Calculated properties

## Zr-Zn compound Zr3Zn in Pm-3n, No. 223, (100) surface plane, terminated by half a plane of Zr, with Zr2Zn beneath
r2SCAN results
outer atoms move out from slab middle (Zr): -0.17 Å

## alpha-ThSi2-type lanthanum digermanide(103) surface, Ge-terminated, with LaGe beneath
r2SCAN results
outer atoms move out from slab middle (Ge): -0.27 Å

## Ta5B2P in I4/mcm, (001) surface, ending in half a plane of P over 2 Ta
r2SCAN results
outer atoms move out from slab middle (P): -0.20 Å

## ScLiSi2O6 clinopyroxene(110) surface in C2/c, No. 15, O-terminated, with Sc beneath
r2SCAN results
outer atoms move out from slab middle (O): 0.11 Å